Formula	Theory	Remark	Result
SrH₂ (100) [Pnma]/K₂PtS₂ (011) [Immm] interface	r2SCAN+rVV10	-	work of separation 0.39 J/m²; shortest distance across 2.65 Å; interface dipole 1.12 eV
Cs₂PtCl₆ (100) [Fm3̄m]/MgCN₂ (011̄2) [R3̄m] interface	r2SCAN+rVV10	-	work of separation 0.19 J/m²; shortest distance across 3.08 Å; interface dipole -0.37 eV
F-43m AlP(110) on Pnma Sb2S3(100)	r2SCAN+rVV10	-	work of separation 0.46 J/m²; shortest distance across 2.38 Å; interface dipole 0.69 eV
Zr₂InN (0001) [P6₃/mmc]/CdSe (0001)A [P6₃mc] interface	r2SCAN+rVV10	this method failed a lab check: work of separation	work of separation 2.84 J/m²
SrPd₂ (100) [Fd3̄m]/Co (100) [Fm3̄m] interface	r2SCAN+rVV10	-	work of separation 2.68 J/m²; shortest distance across 2.49 Å; contact potential -0.63 eV
Ca (111) deposited on TaN-ended ε-Fe2N-structured Ta₂N (101̄1)	r2SCAN+rVV10	-	work of separation 2.00 J/m²; work of adhesion (at most twice the metal's surface energy) 1.12 J/m²; contact angle 0 degrees; spacing 1.95 Å
Ta₃S₂ (010) [Aem2]/MgAg (110) [Pm3̄m] interface	r2SCAN+rVV10	-	work of separation 0.75 J/m²; shortest distance across 2.44 Å; contact potential 0.74 eV
Ni (111) deposited on ThH2-structured Pt₂Si (112)	r2SCAN+rVV10	this method failed its lab check	work of separation 3.52 J/m²; work of adhesion (at most twice the metal's surface energy) 3.52 J/m²; contact angle 65 degrees